Simulation summary

When cubic Bi2Co2O7 in Fd-3m is calculated with r2SCAN+U, the ε2 at 0.5 eV excluding the intraband (Drude) term is 0.05, the ε2 at 0.75 eV excluding the intraband (Drude) term is 0.12, the ε2 at 1 eV excluding the intraband (Drude) term is 2.3, the ε2 at 1.25 eV excluding the intraband (Drude) term is 12, the ε2 at 1.5 eV excluding the intraband (Drude) term is 24 and the ε2 at 2 eV excluding the intraband (Drude) term is 8.1.
We ran DFT (r2SCAN) on monoclinic Au5InSb2 in P2_1/m and found that its calculated energy gap including spin-orbit interaction is 0.00 eV.
We ran r2SCAN+U on Ni5Te2O12 in C2 and found that its C11 is 309 GPa, its C12 is 84.7 GPa, its C13 is 73.7 GPa, its C22 is 241 GPa, its C23 is 40.2 GPa and its C33 is 174 GPa.
When monoclinic Rb3CuMn2Cl9 in C2/m is calculated with r2SCAN+U, the E_form is -1.7 eV atom⁻¹.
When monoclinic RbSrAsS4 in P2_1/m is calculated with r2SCAN+rVV10, the rubidium electric field gradient (Vzz) is 2.49 ×10²¹ V/m², the electric field gradient asymmetry η at the rubidium nucleus is 0.93, the Rb quadrupolar coupling constant CQ (absolute value) is 8.05 MHz, the highest-frequency Rb NQR line is 4.56 MHz, the strontium electric field gradient (Vzz) is -3.35 ×10²¹ V/m² and the electric field gradient asymmetry η at the strontium nucleus is 0.79.
We ran DFT (r2SCAN) on orthorhombic LaNi2AsN in Cmcm and found that its C11 is 246 GPa, its C12 is 97.3 GPa, its C13 is 121 GPa, its C22 is 251 GPa, its C23 is 74.0 GPa and its C33 is 256 GPa.
When tetragonal Y2IrPt3Si4 in P-4m2 is calculated with DFT (r2SCAN), the plasma frequency is 4.56 eV, the Fermi velocity vF (rms) is 6.15 ×10⁵ m/s, the resistivity–mean free path product (ρλ) is 15.0 ×10⁻¹⁶ Ω m², the minimum plasma frequency is 3.94 eV, the highest plasma frequency ωp in any direction is 4.84 eV and the best-axis ρλ is 13.1 ×10⁻¹⁶ Ω m².
When Y6BiAs2S3 in C2/m is calculated with DFT (r2SCAN), the ε2 at 0.5 eV excluding the intraband (Drude) term is 47, the ε2 at 0.75 eV excluding the intraband (Drude) term is 11, the ε2 at 1 eV excluding the intraband (Drude) term is 5.5, the ε2 at 1.25 eV excluding the intraband (Drude) term is 3.3, the ε2 at 1.5 eV excluding the intraband (Drude) term is 2.6 and the ε2 at 2 eV excluding the intraband (Drude) term is 3.9.